Simulation summary

Within PET-OMat-S+D3(BJ) (machine-learned potential), orthorhombic In1 S3 Sb1 (Cmc2₁, no. 36) (+2.4% uniaxial deformation along [010], cell otherwise fixed) is found to have a lowest zone-center optical phonon frequency (negative if imaginary) of 31.80 cm⁻¹.

orthorhombic As3 B1 Ga1 In1 (Imm2, no. 44) was studied in DFT (LDA), where its E_form equals 0.0 eV per atom.

tetragonal Ag2 Mg1 Se4 Sn1 (I4̄2m, no. 121) was studied in PET-OMAD-S (machine-learned potential), where its E_form equals -0.4 eV per atom.

Within DFT-PBEsol, tetragonal Rh1 Ti1 Zr1 (P4/nmm, no. 129) is found to have an E_form of -0.6 eV per atom.

orthorhombic As3 In5 O1 S2 (Pmm2, no. 25) was studied in SevenNet-l3i5 (machine-learned potential), where its elastic-constant Debye temperature T_D equals 183.2 K.

Within DFT-PBEsol, monoclinic Br1 H1 Na2 O1 (P2₁/m, no. 11) is found to have an electron band mass of 0.35 m0.

Within PET-OMat-S (machine-learned potential), SnB2TiS6 (R-3) (+1% biaxial strain in the (0001) plane) is found to have a lowest zone-center optical phonon frequency (negative if imaginary) of 39.27 cm⁻¹.

orthorhombic Cd1 Pb2 Se1 Te2 (Imm2, no. 44) was studied in DFT-PBEsol, where its density of states N(E) averaged over approximately E_F ± 0.2 eV equals 0.111 states/eV per atom.

Within HSEsol, trigonal Al2 Mg2 S2 Se3 (P3̄m1, no. 164) is found to have a calculated smallest direct gap of 2.375 eV.

Within DFT-r2SCAN, ZrTiNSe (R3m) (on the lattice of ZrTiCSe) is found to have a density of states N(E) averaged over approximately E_F ± 0.2 eV of 0.571 states/eV per atom, a ⟨v_F⟩ of 3.922 10⁵ m/s, a free-carrier plasma energy averaged over all directions of 4.190 eV, an intraband plasma energy for polarisation parallel to the basal plane of 4.316 eV, a ħω_p,c of 3.925 eV and an orientationally averaged ρλ figure of merit of 12.64 10⁻¹⁶ Ω m².

LuSnSbTe4 (R3m) was studied in rVV10, where its electron band mass equals 0.19 m0.

trigonal At2 Zn1 (P3̄m1, no. 164) was studied in HSE06+D3, where its a-axis lattice constant equals 4.163 Å, its lattice parameter c equals 7.084 Å, its ρ equals 7.579 g/cm^3, its mean NN distance equals 2.934 Å and its average nearest-neighbor distance around Zn (CN = 6) equals 2.934 Å.

Within TPSS, cubic Ag1 Ca2 Sn1 (Fm3̄m, no. 225) is found to have a density of states N(E) averaged over approximately E_F ± 0.2 eV of 0.430 states/eV per atom and a ⟨v_F⟩ of 5.825 10⁵ m/s.

tetragonal Ca1 Mo2 O8 Pb1 (I4̄, no. 82) was studied in DFT-PBEsol, where its E_form equals -2.2 eV per atom.

cubic Rb₂AgBiCl₆ (rubidium silver bismuth chloride) (Fm3̄m, no. 225) (in the unit cell of Cs₂AgBiCl₆) was studied in DFT-r2SCAN, where its harmonic mean of the directional hole effective masses equals 0.436 m0.

orthorhombic Ag1 Cs2 F3 (Immm, no. 71) was studied in DFT-r2SCAN, where its ρ equals 5.354 g/cm^3, its mean NN distance equals 2.632 Å, its a-axis lattice constant equals 3.898 Å, its lattice constant b equals 5.764 Å, its lattice parameter c equals 11.89 Å and its mean distance between the cesium site and the 6 closest atoms equals 2.948 Å.

Within PET-OMAD-S (machine-learned potential), zinc-blende CdS (F-43m) (+1% uniaxial strain along [001]) is found to have an E(ε) − E(0) of 0.229 meV/atom and an axial stress under uniaxial loading (tensile positive) of 0.287 GPa.

LuAuSi (P63mc) was studied in DFT-PBEsol, where its E_form equals -0.8 eV per atom.

Ti2WNi (P4/mmm) was studied in DFT (LDA), where its lowest zone-center optical phonon frequency (negative if imaginary) equals 149.8 cm⁻¹.

Within DFT-r2SCAN, tetragonal Cu1 Ni4 Rh3 (P4/mmm, no. 123) is found to have a lowest zone-center optical phonon frequency (negative if imaginary) of 76.36 cm⁻¹.

ScHfZr3 (Cm) (+2.4% biaxial strain in the (001) plane) was studied in r2SCAN+rVV10+SOC, where its calculated E_g equals 0.0 eV.

Within WC, Cs2NaSbBr6 (Fm-3m) is found to have a mean atomic volume of 36 Å3/atom.

Within DFT-r2SCAN, hexagonal Ni1 Sc1 Zn4 (P6̄m2, no. 187) (in the unit cell of YNiZn₄) is found to have a mean NN distance of 2.598 Å and a mean distance between the scandium site and the 18 closest atoms of 3.186 Å.

W2Cr3Fe (Amm2) was studied in MACE-MPA-0 (machine-learned potential), where its shear modulus (VRH average) equals 90.53 GPa, its polycrystalline Young's modulus (Hill) equals 241.9 GPa, its polycrystalline Poisson's ratio ν (Hill average) equals 0.336, its polycrystalline longitudinal elastic wave velocity v_l equals 5.496 km/s, its shear sound speed (polycrystalline) equals 2.731 km/s and its elastic-constant Debye temperature T_D equals 386.0 K.